PBEsol run on GaSbAl₂N₂As₂ (space group P3m1, #156), 2 + 2 superlattice finished: D(E) averaged from about 0.4 eV below to about 0.4 eV above EF = 0.120 states/eV per atom
LAK run on ordered Hf₀.₅Ti₀.₅Ta₀.₅Nb₀.₅N₂ (space group P2, #3), 2 + 2 superlattice finished: D(E) averaged from about 0.4 eV below to about 0.4 eV above EF = 0.380 states/eV per atom
PBEsol run on AlTi (space group P4/nmm, #129), 2 + 2 superlattice finished: D(E) averaged from about 0.4 eV below to about 0.4 eV above EF = 0.901 states/eV per atom, Drude plasma energy ħω_p averaged over directions = 4.433 eV, basal-plane Drude plasma energy ħω_p = 4.506 eV, Drude plasma energy ħω_p along the c axis = 4.285 eV, product of resistivity and electron mean free path, averaged over directions = 10.47 10⁻¹⁶ Ω m², ρ0λ within the basal plane = 9.864 10⁻¹⁶ Ω m²
r2SCAN run on HfTiNb2N4 (space group P2/m) finished: D(E) averaged from about 0.4 eV below to about 0.4 eV above EF = 0.397 states/eV per atom